Calculated properties

compound, space group, case, functional, remark, result
PtW3, "Cmmm, No. 65", at 4.5 GPa, DFT (PBE), -, electronic DOS in a window of about ±0.2 eV centered on the Fermi energy 0.534 states/eV per atom; average v_F 5.670 10⁵ m/s
WMoO4, I-4m2, at 5 GPa, DFT (PBEsol), -, electronic DOS in a window of about ±0.2 eV centered on the Fermi energy 0.298 states/eV per atom
L11 PdPt, -, -, DFT (PBE), -, electronic DOS in a window of about ±0.2 eV centered on the Fermi energy 1.932 states/eV per atom; average v_F 3.325 10⁵ m/s
WMoP2I2, P-6m2, -, DFT-LDA, -, electronic DOS in a window of about ±0.2 eV centered on the Fermi energy 0.629 states/eV per atom
Hf2TiSe6, -, "sheet, -2% uniaxial strain in its plane, at right angles to a shortest lattice vector", DFT (PBEsol), doubtful, electronic DOS in a window of about ±0.2 eV centered on the Fermi energy 0.159 states/eV per atom
ordered Ta0.75Nb0.25C, "C2/m, No. 12", -, LAK, -, electronic DOS in a window of about ±0.2 eV centered on the Fermi energy 0.317 states/eV per atom
AlInNAs, "Pmm2, No. 25", -, DFT (PBE), -, electronic DOS in a window of about ±0.2 eV centered on the Fermi energy 0.237 states/eV per atom; average v_F 7.064 10⁵ m/s
TaSi4Ge5, Cm, -, DFT (PBEsol), -, electronic DOS in a window of about ±0.2 eV centered on the Fermi energy 0.433 states/eV per atom
GeC (germanium carbide), "Cm, No. 8", -, DFT (PBEsol), doubtful, electronic DOS in a window of about ±0.2 eV centered on the Fermi energy 0.095 states/eV per atom
RuNi2CoSi4, "Pm, No. 6", at 6 GPa, r2SCAN meta-GGA, -, electronic DOS in a window of about ±0.2 eV centered on the Fermi energy 0.279 states/eV per atom; spin polarisation of the electronic states near the Fermi level -25.09 %; maximum local spin moment 0.596 μ_B
YHg, Pm-3m, -, r2SCAN meta-GGA, -, electronic DOS in a window of about ±0.2 eV centered on the Fermi energy 0.737 states/eV per atom; average v_F 4.977 10⁵ m/s; Hill shear modulus 31.56 GPa; Young's modulus E in the Hill approximation 82.85 GPa; elastic stiffness constant C11 101.8 GPa; elastic stiffness constant C12 59.56 GPa
Se (selenium), "C2/m, No. 12", -, PBE+D3(BJ), doubtful, electronic DOS in a window of about ±0.2 eV centered on the Fermi energy 0.171 states/eV per atom